crystal & symmetry & method & result \\
\hline
Pb7PoBr12 & R-3 & r2SCAN+rVV10 & V_zz(Po) 6.08 ×10²¹ V/m²; Po quadrupolar asymmetry parameter η_Q 0.00 \\
BaSrPd2In4 & Amm2 & r2SCAN meta-GGA & small-sphere absorption in water over the 400–700 nm range 19 μm²/μm³; small-sphere absorption in water over the 700–1350 nm range 6.6 μm²/μm³ \\
CeSbOS2 & P2_1/m & r2SCAN+rVV10 & O quadrupolar coupling magnitude 0.338 MHz; highest O NQR frequency 0.096 MHz \\
Ba2ZrH8 & Pnma & r2SCAN meta-GGA & energy separation between the two highest valence bands 0.00 eV \\
Cu2Cd3Cl8 & C2/m & r2SCAN+rVV10 & atomic volume 22.6 Å³ per atom \\
Y4RhGa12 & Im-3m & r2SCAN meta-GGA & ⟨V_Bader⟩(Y) 15.4 Å3; ⟨V_Bader⟩(Rh) 20.8 Å3; ⟨V_Bader⟩(Ga) 19.3 Å3 \\
Rb3Ca2Br6F & I4/mmm & r2SCAN+rVV10 & hole effective mass in the ab plane 6.1 m_0; m_h* (∥ c) 4.3 m_0 \\
NaCa2MnBr8 & P2/m & HSE06 hybrid DFT & theoretical smallest direct gap 1.24 eV \\
IrPdPt2 & P4/mmm & r2SCAN meta-GGA & reflectivity (450 nm) 73 %; reflectivity (550 nm) 77 %; reflectivity (633 nm) 78 %; reflectivity (650 nm) 78 % \\
Zr4PS5 & C2/m & r2SCAN meta-GGA & imaginary part of the interband dielectric function at 3 eV 7.6; imaginary part of the interband dielectric function at 5 eV 6.9 \\
MnSnO3 & R-3c & r2SCAN+U & minimum Mn–O interatomic distance 2.04 Å; minimum Sn–O interatomic distance 2.06 Å \\
ScPdPtCu & F-43m & r2SCAN meta-GGA & mean Bader charge on scandium atoms 1.67 e; mean Bader charge on palladium atoms -0.60 e; mean Bader charge on platinum atoms -1.19 e; mean Bader charge on copper atoms 0.12 e \\
Ag5Zn4Al & P4/mmm & r2SCAN meta-GGA & unscreened Drude ħω_p 8.29 eV; lowest bare plasma energy over all polarisations 7.69 eV; lowest plasmon energy ħω_pl 10.82 eV; −ε_1/ε_2 at 633 nm 0.47; fraction of incident sunlight absorbed by an opaque specimen 22 %; visible transmittance T_vis at a film thickness of 10 nm 25 % \\
Ba6Te5S & C2/m & r2SCAN+rVV10 & elastic modulus c11 58.8 GPa; elastic modulus c12 17.7 GPa; elastic modulus c13 25.4 GPa; elastic modulus c22 58.6 GPa; elastic modulus c23 25.3 GPa; elastic modulus c33 51.0 GPa \\
YPdCuSn2 & I-4m2 & r2SCAN meta-GGA & ⟨V_Bader⟩(Y) 17.9 Å3; ⟨V_Bader⟩(Pd) 21.9 Å3; ⟨V_Bader⟩(Cu) 16.1 Å3; ⟨V_Bader⟩(Sn) 25.0 Å3 \\
MgCdSi2As4 & I-4 & r2SCAN meta-GGA & in-plane electron effective mass m*_ab 0.27 m_0; electron m* (∥ c) 0.48 m_0 \\